Within PBEsol+DMFT, a neutral Te vacancy (next to 2 Mn and 4 Sn) in MnSn4Te5 (I4) (30-atom cell) (remark: not the ground state) is found to have a largest lasting moment of a d shell in the paramagnet of 4.790 μB and a largest instantaneous moment of a d shell of 4.813 μB.
intermetallic PdAuSnBi (P3m1, #156) was studied in DFT-r2SCAN, where its density of states within about 0.2 eV of the Fermi level equals 0.400 states/eV per atom and its mean Fermi velocity equals 9.471 10⁵ m/s.
intermetallic SmPdZn (P-62m, #189) was studied in DFT-PBEsol, where its formation energy equals -0.6 eV per atom.
The (10-10) face of MnPtF6 (manganese platinum fluoride) (R-3, #148) (7.6 Å film) was studied in DFT-PBEsol (remark: not the ground state), where its magnetic moment equals 0.5 μB per atom.
Within r2SCAN+SOC, the (100) face of CaCu2As2 (calcium copper arsenide) (P4/nmm, #129) (6.2 Å film) is found to have a computed band gap of 0.0 eV.
Within rVV10, As substituting for S (next to 3 W) in W3VS6Se2 (Imm2) (1 in 12) is found to have a substitution energy of 2.2 eV.
Within DFT-PBEsol, the (010) surface of Hf2NiP (P21/m) (3.6 Å film) is found to have a mean distance to the nearest neighbour of 2.397 Å, a distance between the film's outermost nuclei of 1.929 Å and a shortest distance between two atoms of 2.334 Å.
GeSi7 (Pmma, #51) was studied in DFT-r2SCAN, where its lattice constant a equals 3.867 Å, its lattice constant b equals 7.737 Å and its lattice constant c equals 10.91 Å.